Computed values

Formula & System & Method & Remark & Common logarithm of the reaction frequency per free site in s⁻¹ at 25 °C, gas supplied at 1 Torr & Common logarithm of the reaction frequency per free site in s⁻¹ at 250 °C, gas supplied at 1 Torr & Common logarithm of the reaction frequency per free site in s⁻¹ at 600 °C, gas supplied at 1 Torr & log10 of the surface reaction rate constant in s⁻¹ at 25 °C, from the adsorbed state \\
\hline
Si(111) with every top Si atom bearing a single H & etch step (*Si)3SiH + CF2(g) → (*Si)2SiH-CF2-*Si (CF2 inserting into the Si-Si back bond), 1.15 nm² surface cell & transition-state theory on rev-vdW-DF2//r2SCAN+rVV10 & r2SCAN+rVV10 missed its lab check on barriers & -5.9 & -3.0 & -1.3 & 2.6 \\